[r2SCAN+rVV10] atomic O adsorbed on bare tetragonal W2N(001), of the β-Mo2N type, coverage 0.68 per nm² (remark: this method missed its lab check; the surface is metastable, as it has a lower form): E_ads (negative for stable adsorption) = -6.69 eV, adsorption energy E_ads, with ½ E(O2) as the adsorbate reference = -3.86 eV
[r2SCAN on HSE06 geometries] monoclinic InGaZnO4 (space group P2/m), (Li_Zn + N_O) complex, Ga and Zn ordered in rows, charge +3, spin 1/2, on the O site with 2 Ga and 2 Zn at a mean 1.99 Å, about C1 symmetry, nucleus: Li with 2 O at 1.74 to 1.80 Å, 1 N at 1.86 Å and 1 Ga at 2.59 Å, part of the defect, 1.86 Å from the atom with the most spin: a_iso(⁷Li) = 24.9 MHz, ⁷Li dipolar hyperfine coupling T (A∥ = a_iso + 2T) = 4.55 MHz, e²qQ/h for ⁷Li = -0.35 MHz, atomic spin population (Voronoi partitioning) = 0.025 electrons
[r²SCAN] heavily silicon-doped ZnO (P63mc, 2.78% of the zinc replaced, 1.2×10²¹ dopant atoms/cm³), regularly spaced neutral dopants, constrained to the pristine r2SCAN cell, no SO coupling (remark: not checked against measurements): root-mean-square matrix element for electron scattering by dopants, multiplied by the cell volume, at wavevector transfer 0.60 Å⁻¹ and 1.05 eV from the band edge = 28 eV Å³
[r2SCAN with HSE06 band edges] wurtzite AlN (space group P63mc), P_i (remark: a lower state may be missing; an unsure finite-size correction; the host's gap may be too narrow): E(+5/+3) - E_VBM = 1.23 eV, E_CBM - E(+5/+3) = 4.37 eV, E(+3/+1) - E_VBM = 2.09 eV, E_CBM - E(+3/+1) = 3.51 eV
[HSE06 ΔSCF on r2SCAN+rVV10 geometries] hydroxylated m-HfO2(-111) slab with 2.3 singly coordinated and 2.3 bridge-bonded OH groups per nm² of surface, N atom (bonded to 2 C and Zr, and to Hf of the surface) of intact adsorbed ZrCp(NMe2)3, adsorbed at an areal density of 0.76/nm² (remark: not checked against measurements): ΔBE(N 1s) relative to N bound to 2 C and Zr in CpZr(NMe2)3 vapor = 0.26 eV
[HSE06 (relaxed in HSE06)] O at an interstitial site in amorphous Ga-Zn oxide (Ga:Zn = 2:1 at. ratio), at a site where it rests at charge 0 as a peroxide ion, with O bonded to Ga at 1.92 Å, Zn at 1.96 Å, and O bonded to Ga at 1.87 Å, Fermi level at the conduction band minimum, against ½O2 (remark: a learned potential made the glass; not checked against measurements, and a related check on crystals missed; one site in one model; a lower form of another sort isn't counted): ΔEf (charge -1) = -0.34 eV
[PBE0-D3(BJ)//ωB97X-D3(BJ)] gas-phase dissociative ionization e⁻ + ZnMe(NCO) → Zn(NCO) + CH3⁺ + 2 e⁻ (remark: not checked against measurements): thermodynamic energy threshold E_thr at 0 K = 13.23 eV
[r2SCAN+rVV10] bare molybdenum(110), (benzene)(1,3-cyclohexadiene)ruthenium adsorbed, A = 1.12 nm² per cell (remark: crowded by its periodic images; the adsorbed molecule has a nearly broken bond): adsorption-induced change in cell dipole moment, positive with the positive end outward = 0.71 e Å, Φ(with adsorbate) − Φ(without adsorbate) = -1.20 eV, zero-point vibrational energy correction to E_ads = -0.20 eV, harmonic ΔS of adsorption at 250 °C and 1 bar = -221 J/(mol K)
[r2SCAN+rVV10] WOCl4/TiN(100) adsorption system with a bare substrate, undissociated, 0.86 molecules/nm²: adsorbate charge state from Bader charge analysis (net charge, electron gain negative) = -1.29 e, ΔΦ_ads = 2.05 eV
[CCSD(T)//ωB97X-D3(BJ)] gaseous SiH4, name: silane (remark: not checked against measurements): adiabatic ionization energy (rearranged cation) = 10.97 eV
[rev-vdW-DF2//r2SCAN+rVV10] Si(100)-(2×1) passivated with one H per dimer atom (two per dimer), etch step (*Si)2SiF2 + HF(g) + NH3(g) → (*Si)SiF3 + *SiH + NH3(g) (HF breaking the Si-Si back bond, with NH3 as the proton's relay; once the site has reacted with 1 HF), surface area of 1.18 nm² per cell (remark: r2SCAN+rVV10 missed its lab check on barriers): energy barrier from the adsorbed state = 0.65 eV, transition-state energy vs. reactants at infinite separation = -0.30 eV, Ea,rev (from the adsorbed products) = 1.01 eV
[PBEsol ΔSCF on r2SCAN+rVV10 geometries] clean wz-ZnO(10-10) surface, N atom (in C9H24HfN3; bonded to 2 C and Hf, and to Zn of the surface; one of 2 alike) of the adsorbed product of the step Hf(NEtMe)4 → Hf(NEtMe)3* + NEtMe*, adsorbed at an areal density of 0.75/nm² (remark: its lab check passed, but had no case like this; the product may have lower forms): EB(N 1s) (adsorbate-free surface E_vac = 0, calibrated to one experimental line) = 403.62 eV
[DD-RSH-CAM] CuAu-ordered GaAlAs2 (space group P-4m2), Au_Al, atomically ordered alloy: nearest-neighbour Au–As distance, charge state +1 = 2.53 Å, Au off-site displacement, q = +1 = 0.04 Å, nearest-neighbour Au–As distance, charge state 0 = 2.48 Å, Au off-site displacement, q = 0 = 0.11 Å, nearest-neighbour Au–As distance, charge state -1 = 2.50 Å, Au off-site displacement, q = -1 = 0.05 Å
[harmonic transition-state theory on RPBE//rev-vdW-DF2] SiCl3* → SiCl2* + Cl* on the Si-terminated Mo5Si3(110) surface: log10 kf(200 °C) in s⁻¹ = 10.9, log10 kf(300 °C) in s⁻¹ = 11.2, log10 kf(400 °C) in s⁻¹ = 11.5, 300 °C reverse rate constant per site at unit coverages, log10(k/s⁻¹) = 4.0
[HSE] quartz (SiO2) (space group P3221), (As_Si + H_i) complex, total magnetic moment 1 μB for q = +1 and 0 μB for q = 0, metastable configuration at q = +1 (remark: it has rearranged away from the named sites; one charge is never the lowest (negative U); from an extrapolated curve; such barriers missed their lab check, and real ones can be far lower): hole capture barrier Eb (classical, CCD, initial charge state q = 0) = 0.01 eV
[harmonic transition-state theory on RPBE//rev-vdW-DF2] formation of Ni(CO)3* and CO* from Ni(CO)4* on the Al/Ni-terminated (110) facet of NiAl already carrying 22.4 Ni adatoms per nm², in-plane cell area 0.94 nm² (remark: may be too fast, as any rise to the separated fragments isn't counted): log10 of the reactive sticking coefficient at 300 °C = 0.0
[r2SCAN with HSE06 band edges] zinc-blende GeSi (space group F-43m), Ir on Si's site, in the growth that favours it most, with chemical potentials relative to the elements of -1.78 eV for Ir and 0 eV for Si (remark: not checked against measurements): ΔEf(q = +1) with the Fermi energy at the VBM = 2.45 eV, ΔEf(q = 0) with the Fermi energy at the VBM = 2.91 eV, ΔEf(q = -1) with the Fermi energy at the VBM = 3.82 eV, ΔEf(q = -2) with the Fermi energy at the VBM = 5.30 eV, ΔHf (EF = E_VBM + Eg/2) = 2.91 eV
[LAK ΔSCF on r2SCAN geometries] a-In–Ga–Zn–O with cation ratio In:Ga:Zn = 2:1:3, In atom (neighbours O at 2.05, 2.10, 2.17, 2.18 and 2.20 Å; nearest metal Zn at 3.00 Å; 3.73 Å from the defect) at interstitial H (charge +1; as a hydroxyl; nearest metals Zn at 2.3 Å, Zn at 2.3 Å, Zn at 2.7 Å, Zn at 2.7 Å and Ga at 2.8 Å) (remark: not checked against measurements; a learned potential made the glass; without the cell's charged background, about 0.2 eV higher per unit of positive charge): In 3d core-level binding energy shift relative to the In average in the defect-free film = -0.05 eV
[r²SCAN] amorphous In-Ga-Zn oxide (In:Ga:Zn = 10:1:1), O atom (bonded to 3 In at 2.09 to 2.18 Å), defect-free, quenched sample 2 (remark: such values missed their lab check; a learned potential made the glass): ¹⁷O quadrupolar coupling constant C_Q = 5.15 MHz, electric field gradient asymmetry parameter = 0.32
[rev-vdW-DF2] reaction AlH(Cp)* → AlH* + (Cp)* on Al-terminated Al3Ti(110) (remark: the saddle has no imaginary mode on a rigid slab): d(Al–C) at the transition state for the bond being cleaved = 3.17 Å, zero-point energy contribution to the forward activation barrier = -0.03 eV
[ωB97M-V/SMD//B3LYP-D4] neutral Hf–O bond hydrolysis in Hf(OH)3–OHf(OH)3 (HfO2 cluster model) in water, pure-water hydrolysis, 3 explicit water molecules added (remark: this method missed its lab check; includes the metal's uptake of water; the metal may hold too few waters; forms with a further bridge, which can be much lower, were left out): relative Gibbs energy of the pre-reactive complex (25 °C, separated reactants as zero) = -113.4 kJ mol⁻¹, Gibbs energy of the activated complex for hafnium–oxygen bond rupture minus that of the isolated reactants at 25 °C = -47.6 kJ mol⁻¹, product-complex free energy at 25 °C, referenced to the free reactants = -67.6 kJ mol⁻¹
[binary-encounter-Bethe (BEB) theory on Hartree-Fock orbitals with an ωB97M-V threshold] gaseous RuEt, name: ethylruthenium (remark: not checked against measurements; Hartree-Fock's electronic state may differ from DFT's; a species has a lower, rearranged form): electron-impact TICS at 50 eV = 11.7 Å², electron-impact TICS at 70 eV = 12.2 Å², electron-impact TICS at 100 eV = 11.7 Å², electron-impact TICS at 200 eV = 9.32 Å², electron-impact TICS at 500 eV = 5.50 Å², electron-impact TICS at 1000 eV = 3.34 Å²
[harmonic transition-state theory on optB88-vdW//rev-vdW-DF2] the reaction Ru(EtCp)2* → Ru(EtCp)* + (EtCp)* on Ru(0001) precovered with 3.8 NH per nm², 1.59 nm² cell (remark: the same calculation in rev-vdW-DF2 missed its lab check on clean surfaces' barriers; a lower path, on which other bonds change too, may exist; the path may rise further; only an estimate, as no saddle converged; may be too fast, as any rise to the separated fragments isn't counted): log10 kf(200 °C) in s⁻¹ = -6.2, log10 kf(300 °C) in s⁻¹ = -2.7, log10 kf(400 °C) in s⁻¹ = -0.3, log10 of the reactive sticking coefficient at 300 °C, neglecting site blocking by the layer = -11.2
[B3LYP-D4/C-PCM with no outer waters] [NbOCl(OH)3(H2O)]⁻ anion in water, distorted octahedral, S = 0: internuclear distance of the Nb–Cl bond = 2.799 Å, Nb–O_oxo distance = 1.742 Å, shortest bond distance r(Nb–OH) = 1.957 Å, max. niobium–hydroxide bond length r(Nb–OH) = 1.979 Å, d(Nb–OH2) = 2.312 Å
[HSE] NiAsSe (space group P213), r2SCAN structure: average Fermi velocity = 5.07 ×10⁵ m/s
[r2SCAN+rVV10] short-circuited Pt(001)/BaTiO3(001)/Pt(001) capacitor with a tetragonal P4mm film, 21 cation planes thick, ending in BaO, fcc Pt strained to fit the film, abrupt single-domain model, planes counted from the interface that the polarization points away from (remark: not checked against measurements): mean QTAIM charge of the cations in cation plane 7 = 1.56 e, mean QTAIM charge of the cations in cation plane 8 = 2.28 e, mean QTAIM charge of the cations in cation plane 9 = 1.56 e, mean QTAIM charge of the cations in cation plane 10 = 2.28 e, mean QTAIM charge of the cations in cation plane 11 = 1.56 e, mean QTAIM charge of the cations in cation plane 12 = 2.28 e
[RPBE-D3//r2SCAN+rVV10] N2H4 on 4H-SiC(0001) terminated by one H atom per surface Si atom, undissociated, 1.02 molecules/nm² (remark: not checked against measurements): E_ads (negative for stable adsorption) = -0.20 eV
[r2SCAN+rVV10] freestanding 6-cation-layer (100) slab cleaved from bulk C2/m β-Ga2O3, indexed on a 12.2 × 3.0 × 5.8 Å cell, 2×1 cell, with 1 × (O replaced by 2 F) on each face per 35 Å² cell (remark: not checked against measurements): cation interlayer distance d_1,2, counted from the surface and averaged over the two sides of the slab = 2.977 Å, cation interlayer distance d_2,3, counted from the surface and averaged over the two sides of the slab = 2.970 Å, cation interlayer distance d_3,4, counted from the surface and averaged over the two sides of the slab = 2.969 Å
[PBEsol + Landauer transport] Co at the Σ5 (001) twist grain boundary in fcc Rh, substituting for Rh, 2.77 solute atoms per nm² (remark: the same calculation in r2SCAN missed its lab check on pure metals' clean boundaries; what a magnetic solute adds depends strongly on the functional; may not be converged): impurity-induced excess boundary resistance (resistance × area) = 0.051 fΩ m², specific resistance (resistance × area) = 0.472 fΩ m², mean electron reflection probability = 52.7 %, area-normalized Landauer conductance = 1.117 ×10¹⁵ S/m²
[r2SCAN-D4/SMD//B3LYP-D4] aqueous cleavage of the Si-N bond of Si(OH)3-NH2 (a cluster model of silicon nitride) by water (helped by NH4⁺), 1 M etchant, 3 more waters treated explicitly, associative channel (remark: this method missed its lab check): relative Gibbs energy of the pre-reactive complex (25 °C, separated reactants as zero) = 11.1 kJ mol⁻¹, G(TS1) − G(separated reactants) for Si–O bond formation with H transfer at 25 °C = 21.1 kJ mol⁻¹, free energy of intermediate 1 (adduct) at 25 °C with respect to the separated reactants = 18.4 kJ mol⁻¹, ΔG(TS2, 2 H transfers) vs. separated reactants at 25 °C = 8.7 kJ mol⁻¹, relative Gibbs energy of the adduct INT2 (25 °C, separated reactants as zero) = -12.0 kJ mol⁻¹, TS3 free energy vs. free reactants (Si-N bond rupture, 25 °C) = 2.9 kJ mol⁻¹
[HSE] Si3N4/Al0.25Ga0.75N (polar faces), N atom (bonded to 1 Al at 1.89 Å and 3 Ga at 1.95 to 1.96 Å; 5.9 Å into the Al0.25Ga0.75N from the interface at the N face (000-1) of Al0.25Ga0.75N) in a stack (remark: one small model of the interface): net charge on N from ground-state IAO population analysis = -0.91 e
[RPBE//rev-vdW-DF2] H transfer from CH3CH2OH* to Me-amd* to form HMe-amd* and CH3CH2O* on Cu(111), HMe-amd: N,N'-dimethylacetamidine, Me-amd: N,N'-dimethylacetamidinate: activation energy relative to the separately adsorbed reactants = 0.37 eV